{"formula": "CuGaSnSe4", "sg": "I-4", "xc": "r²SCAN+rVV10", "distance to the next valence band [eV]": 0.00}
{"formula": "orthorhombic Ca6Pd2Al", "sg": "Immm", "xc": "r²SCAN", "volume [Å³/atom]": 29.1}
{"formula": "orthorhombic La7Ru2Ga2", "sg": "Imm2", "xc": "r²SCAN", "interband ε2 (0.5 eV)": 68, "interband ε2 (0.75 eV)": 63, "interband ε2 (1 eV)": 44, "interband ε2 (1.25 eV)": 36, "interband ε2 (1.5 eV)": 30, "interband ε2 (2 eV)": 26}
{"formula": "orthorhombic Y4SiSe2", "sg": "Cmcm", "xc": "r²SCAN+rVV10", "field gradient Vzz (Si) [×10²¹ V/m²]": 3.70, "field gradient's asymmetry (Si)": 0.80, "field gradient Vzz (Se) [×10²¹ V/m²]": -2.50, "field gradient's asymmetry (Se)": 0.10}